Simulation summary

When ferroelectric perovskite cadmium metatitanate in Pna21 is calculated with the study of doping limits (r2SCAN, against HSE06's band edges), the n-type doping limit below the CBM is 0.64 eV and the p-type doping limit relative to the valence band maximum is 1.53 eV.
When MgGeAs2 in I-42d is calculated with the study of doping limits (r2SCAN, against HSE06's band edges), the n-type doping limit below the CBM is 0.10 eV and the p-type doping limit relative to the valence band maximum is 0.15 eV.